Computed values

We ran DFT (LDA) on a two-dimensional structure of 16H polytype of CdI2 [P6_3mc] (1L) and found that its ionization energy is 6.41 eV.
When the (110) facet of KAg3Te2 [C2/m] (thickness t = 8.6 Å) is calculated with DFT (r2SCAN), the ionization energy is 4.18 eV.
We ran BEEF-vdW on the (010) facet of monoclinic Ba2BiSbO6 (thickness t = 9.0 Å) and found that its ionization energy is 5.12 eV.
We ran MS0 on the (100) facet of BeCd2SeTe2 [I-4m2] (thickness t = 8.5 Å) and found that its ionization energy is 5.25 eV.
When the (010) facet of ScVO4 [P2/c] (thickness t = 10.4 Å) is calculated with HISS, the ionization energy is 9.41 eV.
When the (110) facet of In2AsSb [Pmc2_1] (thickness t = 3.9 Å) is calculated with DFT-PBEsol, the ionization energy is 4.94 eV.
We ran hybrid DFT (HSE06) on the (001) surface of UCrO4 [P21/c] (10.7 Å film) and found that its ionization energy is 5.58 eV.
We ran hybrid DFT (HSE06) on the (100) surface of MgNiO3 [Pnma] (10.2 Å film) (remark: doubtful: this k-mesh is coarse for a metal) and found that its ionization energy is 7.47 eV.